Calculated properties

According to DFT-PBEsol, the Ca2In(201) surface (space group Pnma) has a γ_surf of 0.71 J m-2.
According to DFT-PBEsol, the Cu2Ge2Th(103) surface (space group I4/mmm) has a γ_surf of 1.04 J m-2.
According to DFT (r2SCAN), the AgPt5Sc6(001) surface (space group Immm) has a γ_surf of 1.28 J m-2.
According to DFT (r2SCAN), the MgPr2Si2(221) surface (space group P4/mbm) has a γ_surf of 1.25 J m-2.